Computed values

Task: estimate the r2SCAN+rVV10 result for TiScAs (space group P4/nmm).
Answer: B_0 117 GPa